We ran r2SCAN+rVV10 on C16H13ClO3 [P-1] and found that its distance to the next valence band is 0.01 eV. We ran DFT (r2SCAN) on anatase hafnium dioxide [I4_1/amd, no. 141] and found that its distance to the next valence band is 0.00 eV. When Ag2 S4 Tl2 Zr1 [C2/m, no. 12] is calculated with DFT (r2SCAN), the distance to the next valence band is 0.10 eV. When C1 Ho1 N2 O2 Tm1 [P3m1, no. 156] is calculated with DFT (r2SCAN), the distance to the next valence band is 0.00 eV. We ran DFT (r2SCAN) on disodium acetylide [I4_1/acd, no. 142] and found that its distance to the next valence band is 0.07 eV. When cubic trisodium bismuthide is calculated with r2SCAN+rVV10, the distance to the next valence band is 0.00 eV. When As2 Li1 Pa1 Pd2 [P-3m1, no. 164] is calculated with DFT (r2SCAN), the distance to the next valence band is 0.00 eV. When Ba1 I1 Lu1 O6 [P312, no. 149] is calculated with DFT (r2SCAN), the distance to the next valence band is 0.12 eV. When As2 La4 O3 S6 [Iba2, no. 45] is calculated with DFT (r2SCAN), the distance to the next valence band is 0.04 eV. When Cl6 N1 S2 Sb1 [Immm, no. 71] is calculated with r2SCAN+rVV10, the distance to the next valence band is 0.07 eV. We ran r2SCAN+rVV10 on (H3O)C2O2Cl2F·5H2O [P-1, no. 2] and found that its distance to the next valence band is 0.00 eV. We ran r2SCAN+rVV10 on C15H13ClN2O [P2_1, no. 4] and found that its distance to the next valence band is 0.00 eV. We ran DFT (r2SCAN) on BaSr2SnO5 [Immm] and found that its distance to the next valence band is 0.13 eV. We ran r2SCAN+rVV10 on beryllium imide [P4/nmm, no. 129] and found that its distance to the next valence band is 0.00 eV. We ran r2SCAN+rVV10 on Sr2MgCl6 [P21/c] and found that its distance to the next valence band is 0.01 eV. When Cs2 Pd3 Se4 [Fmmm, no. 69] is calculated with r2SCAN+rVV10, the distance to the next valence band is 0.21 eV. When Ba2 Bi1 Cd1 Sb1 [Cmc2_1, no. 36] is calculated with r2SCAN+rVV10, the distance to the next valence band is 0.08 eV. When Cs2 O6 Pd1 Pt3 [R-3m, no. 166] is calculated with DFT (r2SCAN), the distance to the next valence band is 0.00 eV. When LiTlMoO4 [Cm] is calculated with DFT (r2SCAN), the distance to the next valence band is 0.59 eV. We ran r2SCAN+rVV10 on C16H16 [P21/c] and found that its distance to the next valence band is 0.00 eV. We ran DFT (r2SCAN) on H4 Rb2 Zn1 [Pnma, no. 62] and found that its distance to the next valence band is 0.00 eV. We ran DFT (r2SCAN) on MgSc2Se4 [I-42d] and found that its distance to the next valence band is 0.25 eV. When Rb3TlO3 [C2/m] is calculated with DFT (r2SCAN), the distance to the next valence band is 0.00 eV. When Br3 Cl1 Sr2 [C2/m, no. 12] is calculated with r2SCAN+rVV10, the distance to the next valence band is 0.06 eV.